DFT results

At the PBEsol on r²SCAN+rVV10 geometries level, a freestanding Hf0.5Zr0.5O2 membrane with (101) faces and 6 cation layers, derived from the tetragonal P42/nmc polymorph (indexed on a 3.6 × 3.6 × 5.2 Å cell, Hf and Zr in alternate planes, bare, doped with 1 Si for Hf per 45 Å² cell, dopants in the second cation layer) (remark: the same calculation in r2SCAN+rVV10 missed its lab check) shows a dopant segregation energy referenced to the film's central layers (negative when segregation is favoured) of -0.069 eV per Si. At the LDA on r²SCAN+rVV10 geometries level, a freestanding ZrO2 membrane with (101) faces and 6 cation layers, derived from the tetragonal P42/nmc polymorph (indexed on a 3.6 × 3.6 × 5.2 Å cell, bare, doped with 1 Si for Zr per 45 Å² cell, dopants in the outermost cation layer) (remark: the same calculation in r2SCAN+rVV10 missed its lab check) shows a dopant segregation energy referenced to the film's central layers (negative when segregation is favoured) of -0.005 eV per Si. At the r²SCAN on r²SCAN+rVV10 geometries level, a free-standing (101) film of 6 cation layers cut from tetragonal (P42/nmc) HfO2 (indexed on a 3.6 × 3.6 × 5.2 Å cell, bare, doped with 1 Si for Hf per 45 Å² cell, dopants in the second cation layer) (remark: the same calculation in r2SCAN+rVV10 missed its lab check) shows a dopant segregation energy referenced to the film's central layers (negative when segregation is favoured) of -0.159 eV per Si.